{"compound": "Ti3TlS6", "space_group": "P-3m1", "method": "r²SCAN, from the Fermi surface", "mean plasma frequency [eV]": 2.33}